Computed values

With RPBE at r2SCAN's lattice, we obtain for the O-B pair (O$_{N}$–B$_{Si}$) in β-trisilicon tetranitride (charge 0, Cs symmetry) a mean distance from B to 3 N neighbours (for the defect's B) of 1.493 Å and a mean distance from O to 2 Si neighbours (for the defect's O) of 1.658 Å.